Simulation summary

At the MEAM (force field) level, MnNi5Fe2 [I4/mmm] (-3% biaxial strain in the (001) plane, other dimensions held) shows an E(ε) − E(0) of 28.57 meV per atom and an average in-plane normal stress (+ tensile, − compressive) of -14.44 GPa.
According to PET-MAD-S 1.6 (machine-learned potential), NbW<sub>5</sub>Mo [Fmm2] (+2.25% biaxial strain in the (001) plane, other dimensions held) has an E(ε) − E(0) of 24.28 meV per atom and an average in-plane normal stress (+ tensile, − compressive) of 10.24 GPa.
According to PET-OMAD-S (machine-learned potential), As<sub>4</sub>Te<sub>3</sub> [R-3m] (+1.6% biaxial strain in the (0001) plane) has an E(ε) − E(0) of 2.834 meV per atom and an average in-plane normal stress (+ tensile, − compressive) of 1.123 GPa.
At the rev-vdW-DF2 level, Bi<sub>2</sub>SbTe<sub>3</sub> [P-3m1] (-1.5% uniaxial strain along [0001]) shows an E(ε) − E(0) of 0.907 meV per atom and a uniaxial stress (+ tensile, − compressive) of -0.463 GPa.
According to DFT-r2SCAN, KNa<sub>2</sub>YCl<sub>6</sub> [R3] (+1.5% biaxial strain in the (0001) plane) has an E(ε) − E(0) of 0.997 meV per atom and an average in-plane normal stress (+ tensile, − compressive) of 0.501 GPa.
At the rigid-ion Morse (force field) level, Ba3NiO4 [R-3c] (-1% uniaxial strain along [0001]) shows an E(ε) − E(0) of 0.513 meV per atom and a uniaxial stress (+ tensile, − compressive) of -0.872 GPa.
At the PET-MAD-S 1.6+D3(BJ) (machine-learned potential) level, Ba<sub>3</sub>As<sub>2</sub>S<sub>8</sub> [P-3m1] (+1.5% biaxial strain in the (0001) plane) shows an E(ε) − E(0) of 2.820 meV per atom and an average in-plane normal stress (+ tensile, − compressive) of 1.078 GPa.
At the DFT-PBEsol level, PbGe7SeTe7 [Cm] (-4.5% uniaxial strain along [100]) shows an E(ε) − E(0) of 2.635 meV per atom and a uniaxial stress (+ tensile, − compressive) of -1.166 GPa.
According to PET-OMat-S (machine-learned potential), Ir<sub>3</sub>Fe<sub>3</sub>Cu<sub>2</sub> [Cmmm] (-3.6% biaxial strain in the (001) plane, other dimensions held) has an E(ε) − E(0) of 37.91 meV per atom and an average in-plane normal stress (+ tensile, − compressive) of -10.71 GPa.
At the PET-OMAD-S (machine-learned potential) level, ordered CdS<sub>0.5</sub>Se<sub>0.5</sub> [P3m1] (+2.25% shear strain between [11-20] and [1-100]) shows an E(ε) − E(0) of 0.621 meV per atom and a σ<sub>shear</sub> of 0.333 GPa.
According to DFT-PBEsol, La<sub>6</sub>TiNbBi<sub>10</sub> [P-31m] (-1% biaxial strain in the (0001) plane) (remark: doubtful) has an E(ε) − E(0) of 1.940 meV per atom.
According to DFT-PBEsol, ordered Mg<sub>0.5</sub>Zn<sub>0.5</sub>O [Cm] (-1.6% biaxial strain in the (001) plane) has an E(ε) − E(0) of 3.579 meV per atom and an average in-plane normal stress (+ tensile, − compressive) of -2.909 GPa.
According to PET-OMAD-S (machine-learned potential), GaAl4As5 [I-4m2] (+1% uniaxial strain along [110]) has an E(ε) − E(0) of 0.494 meV per atom and a uniaxial stress (+ tensile, − compressive) of 0.685 GPa.
According to PET-OMat-S (machine-learned potential), Nb<sub>6</sub>Co<sub>7</sub> mu phase (-2% uniaxial strain along [0001]) has an E(ε) − E(0) of 5.041 meV per atom and a uniaxial stress (+ tensile, − compressive) of -5.759 GPa.
According to MACE-MPA-0 (machine-learned potential), CrV<sub>2</sub>CN<sub>2</sub> [Fmmm] (+1% biaxial strain in the (001) plane, other dimensions held) has an E(ε) − E(0) of 3.791 meV per atom and an average in-plane normal stress (+ tensile, − compressive) of 6.848 GPa.
According to SOGGA, Ag<sub>2</sub>GeS<sub>3</sub> [Cmc2<sub>1</sub>] (-1.2% uniaxial strain along [010]) has an E(ε) − E(0) of 0.459 meV per atom and a uniaxial stress (+ tensile, − compressive) of -0.543 GPa.
According to GFN1-xTB (tight binding), ordered Hf<sub>0.125</sub>Zr<sub>0.125</sub>Ti<sub>0.75</sub>N [Fmmm] (+1.5% shear strain between [100] and [010]) has an E(ε) − E(0) of 0.709 meV per atom and a σ<sub>shear</sub> of 1.588 GPa.
According to DFT-r2SCAN, PtO<sub>2</sub> [Pa-3] (+2.4% biaxial strain in the (111) plane, other dimensions held) has an E(ε) − E(0) of 21.83 meV per atom and an average in-plane normal stress (+ tensile, − compressive) of 14.18 GPa.
At the r2SCAN+rVV10 level, C<sub>7</sub>H<sub>5</sub>NO<sub>5</sub> [P-1] (-1.6% biaxial strain in the (100) plane) shows an E(ε) − E(0) of 0.426 meV per atom and an average in-plane normal stress (+ tensile, − compressive) of -0.493 GPa.
According to PET-OMAD-S (machine-learned potential), ordered In<sub>0.5</sub>Al<sub>0.25</sub>Ga<sub>0.25</sub>Se [P1] (+1.6% biaxial strain in the (010) plane, other dimensions held) has an E(ε) − E(0) of 2.245 meV per atom and an average in-plane normal stress (+ tensile, − compressive) of 0.852 GPa.
At the SevenNet-0 (machine-learned potential) level, BaBiSe2F [P4/nmm] (+1% uniaxial strain along [110]) shows an E(ε) − E(0) of 0.502 meV per atom and a uniaxial stress (+ tensile, − compressive) of 0.574 GPa.
At the MACE-MPA-0 (machine-learned potential) level, CuCr<sub>5</sub>Se<sub>8</sub> [F-43m] (+2.4% biaxial strain in the (001) plane, other dimensions held) shows an E(ε) − E(0) of 10.41 meV per atom and an average in-plane normal stress (+ tensile, − compressive) of 3.140 GPa.
At the DFT-r2SCAN level, MgRh<sub>4</sub>CoGa<sub>2</sub> [P4/mmm] (+3.6% shear strain between [001] and [110]) (remark: doubtful: the cells may be in different spin or electronic states, so their differences needn't come from the stated change) shows an E(ε) − E(0) of 4.285 meV per atom.
According to PET-MAD-S 1.6 (machine-learned potential), LaAgSeSO<sub>8</sub> [P3m1] (-2.4% biaxial strain in the (0001) plane) has an E(ε) − E(0) of 6.601 meV per atom and an average in-plane normal stress (+ tensile, − compressive) of -2.969 GPa.
At the MACE-MPA-0 (machine-learned potential) level, YScTi2V2Ir4 [C222] (-1.5% biaxial strain in the (001) plane) (remark: doubtful: it relaxed to a cell whose proportions differ from the given one's by over 8%) shows an E(ε) − E(0) of 5.093 meV per atom and an average in-plane normal stress (+ tensile, − compressive) of -2.969 GPa.
At the HISS level, Ba<sub>3</sub>BiAs<sub>4</sub> [Immm] (+2.25% uniaxial strain along [001], other dimensions held) shows an E(ε) − E(0) of 3.685 meV per atom and a uniaxial stress (+ tensile, − compressive) of 1.544 GPa.
According to DFT-r2SCAN, NaSrSb [P63/mmc] (+0.5% uniaxial strain along [1-100]) has an E(ε) − E(0) of 0.039 meV per atom and a uniaxial stress (+ tensile, − compressive) of 0.092 GPa.
At the MACE-MPA-0 (machine-learned potential) level, PtCu<sub>3</sub>Al [Imm2] (+1.12% shear strain between [001] and [100]) shows an E(ε) − E(0) of 0.263 meV per atom and a σ<sub>shear</sub> of 0.573 GPa.
According to optPBE-vdW, Ge<sub>3</sub>As<sub>2</sub>Sb [C2/m] (+1.5% biaxial strain in the (001) plane) has an E(ε) − E(0) of 2.864 meV per atom and an average in-plane normal stress (+ tensile, − compressive) of 1.168 GPa.
According to PET-MAD-S 1.6+D3(BJ) (machine-learned potential), Li<sub>2</sub>SiO<sub>3</sub> [Cmc2<sub>1</sub>] (+2.4% uniaxial strain along [010]) has an E(ε) − E(0) of 2.124 meV per atom and a uniaxial stress (+ tensile, − compressive) of 2.960 GPa.
At the PET-OMat-S (machine-learned potential) level, MnFe<sub>3</sub>PtNi<sub>3</sub> [Imm2] (+0.5% biaxial strain in the (001) plane) shows an E(ε) − E(0) of 0.245 meV per atom and an average in-plane normal stress (+ tensile, − compressive) of 0.651 GPa.
At the DFT-r2SCAN level, Hf12Te3S [P1] (+2.4% biaxial strain in the (001) plane) (remark: doubtful) shows an E(ε) − E(0) of 16.69 meV per atom.